Simulation summary

Compound, System, Method, Remark, Quadrupole coupling C_Q of ¹⁷O [MHz]
amorphous InGaZnO4 of low density (5.53 g/cm³), "O atom (bonded to 2 In, 1 Ga and 1 Zn; 3.31 Å from the defect) at an O vacancy (charge +2; the missing O was bonded to 1 In, 1 Ga and 2 Zn; nearest metals Ga at 2.4 Å, In at 2.5 Å, Zn at 2.5 Å, Zn at 2.8 Å and Ga at 3.2 Å)", HSE06 on r2SCAN geometries, such values missed their lab check; a learned potential made the glass, 2.98